First-principles data

r2SCAN + spin-orbit coupling gives CdIn2Se4 (I-42m) a valence split off energy of 0.36 eV, a valence spin splitting of 0.00 meV and a conduction spin splitting of 0.00 meV.